* hydroxyl-covered β-Ga$_2$O$_3$(010) (5.8 bridging and 5.8 terminal OH/nm²) after OH-to-Br ligand exchange at 11.6 sites/nm², removal of one surface atom as GaBr3(g), surface area of 1.37 nm² per cell: HSE06//r²SCAN+rVV10 (remark: not checked against measurements; a rebuilt layer, which a real surface needn't reach; an upper bound) E$_{removal}$ (easiest site found, any ligands from the surface) 0.25 eV
* α-cristobalite SiO$_2$(101) with an initial single-silanol density of 4.9 nm⁻², following HF adsorption at 1.2 nm⁻², removal of one surface atom as H2O(g), surface area of 1.63 nm² per cell: rev-vdW-DF2//r²SCAN+rVV10 (remark: not checked against measurements; an upper bound) E$_{removal}$ (easiest site found, any ligands from the surface) 0.67 eV